First-principles data

We ran PBE+U on EuIr2Pb2 (space group P4/nmm) and found that its ΔH_f is 0.0 eV atom⁻¹.
We ran DFT (PBE) on CoCu3 (space group Pm-3m) and found that its ΔH_f is 0.2 eV atom⁻¹.
When In2AlGaSb3As (space group Cm) is calculated with PET-OMat-S (machine-learned potential), the ΔH_f is -0.2 eV atom⁻¹.
We ran DFT (PBEsol) on TaSiC2 (space group R3m) and found that its ΔH_f is 0.1 eV atom⁻¹.
When a freestanding sheet of InSbSe3 is calculated with DFT (PBEsol), the ΔH_f is -0.4 eV atom⁻¹.
We ran DFT (PBE) on hafnium germanate (space group P-421m) and found that its ΔH_f is -2.5 eV atom⁻¹.
We ran rev-vdW-DF2 on Pb2TeS (space group P4/mmm) and found that its ΔH_f is -0.5 eV atom⁻¹.
We ran DFT (PBEsol) on BaCdF2Cl2 (space group R-3m) and found that its ΔH_f is -2.1 eV atom⁻¹.